r²SCAN ΔSCF on r²SCAN+rVV10 geometries gives a C atom (in CH3; bonded to 3 H, and to Si of the surface) of reacted Pt(MeCp)Me3 (split into C8H13Pt (on Si) and CH3 (on Si)) on bare Si(100), with buckled dimers (p(2×2)) (coverage 0.85 per nm²) (remark: its lab check passed, but had no case like this; other products may be lower) an EB(C 1s) (adsorbate-free surface E_vac = 0, calibrated to one experimental line) of 289.10 eV.
r²SCAN+rVV10 predicts that non-polar orthorhombic (Pbcn) HfO2 with La on 3.12% of the cation sites and Nb on 3.12% of the cation sites (stress-free, one quasi-random Hf30LaNbO64 cell) has a volume per cation of 36.66 Å^3.
r²SCAN on r²SCAN+rVV10 geometries gives a C atom (in a molecule with no bond to the surface; bonded to 3 H and O) of intact adsorbed SiMe3(OMe) on silanol-terminated SiO2 (α-cristobalite, (101) face) with 4.9 single ≡Si–OH sites per nm² (coverage 0.61 per nm²) an initial-state Bader charge of C (no core hole) of 0.43 e, a final-state Bader charge of C, including the core-hole charge of -0.59 e and an extra electrons in the adsorbate's Bader volumes with the core hole relative to the ground state (overestimate of charge transfer) of 0.06.
hybrid DFT (HSE06) gives F on the O site (F_O) in quartz-type germanium dioxide (charge 0, spin 1/2, about C1 symmetry, nucleus: O with 2 Ge at 1.74 to 1.78 Å, 1.78 Å from the atom with the most spin) (remark: this charge is never the stable one) an oxygen-17 hyperfine interaction tensor eigenvalue closest to zero of -38.2 MHz, a ¹⁷O principal hyperfine coupling constant (middle by magnitude) of -39.6 MHz, an oxygen-17 hyperfine interaction tensor eigenvalue farthest from zero of -97.9 MHz and an A_iso^core(¹⁷O) of 15.6 MHz.